DFT results

transition-state theory on optB88-vdW//r2SCAN+rVV10 run on clean (110) facet of W, reaction Hf(NMe2)4 → C8H23HfN4* + H* (by C-H scission; Hf(NMe2)4 = tetrakis(dimethylamido)hafnium) at a full inhibitor layer of p-toluidine (bound by toluidine → C7H8N* + ½ H2; 2.0 per nm²), less one molecule per cell,, A = 1.48 nm², P = 10 Pa (remark: not checked against measurements; with estimated vibrations) finished: Arrhenius activation energy of the reaction from the adsorbed state (250 °C) = 0.41 eV, log10 of the rate constant of the reaction from the adsorbed state in s⁻¹ (250 °C) = 9.1, log10 of the reverse rate constant in s⁻¹ (250 °C) = -0.3, log10 of the reaction probability per collision (250 °C) = -5.5